Calculated properties

| Crystal | System | Functional | Average distance from zirconium to the oxygen donor atoms of the ligand [Å] | Average Zr–O distance to the hydroxo ligands [Å] | Average Zr–O distance to the coordinated water molecules [Å] | Count of donated hydrogen bonds to outer-sphere water | H-bond count with outer waters (solute as acceptor) |
|---|---|---|---|---|---|---|---|
| [Zr(H3SiO4)2(OH)2(H2O)3](aq) | pentagonal bipyramidal, singlet, ligand bound by 2 O, protonated at O ×6; ligand, in any protonation state: silicate | B3LYP-D4/C-PCM with 12 explicit outer waters | 2.071 | 2.080 | 2.355 | 9 | 9 |